Computed values

[r2SCAN] Ta-Pt compound TaPt (space group Pmma): enthalpy of formation = -0.66 eV per atom
[PBEsol] ordered Ga0.5Al0.5As (space group R-3m): unit-cell parameter a = 3.747 Å, c = 18.22 Å, mass density = 5.546 g/cm^3, ⟨d_NN⟩ = 2.631 Å
[r2SCAN] scandium hafnium oxide (Sc2HfO5) (space group C2/c): mass density = 5.860 g/cm^3, ⟨d_NN⟩ = 2.044 Å, unit-cell parameter a = 10.77 Å, lattice constant b = 5.348 Å, c = 7.378 Å, cell angle beta (conventional cell) = 111.6 °
[PBEsol] AsCuNa2S4 (space group I-42m), same cell size and shape as Na2CuSbS4 (remark: without LO-TO splitting): maximum zone-center phonon frequency (no LO-TO splitting) = 348 1/cm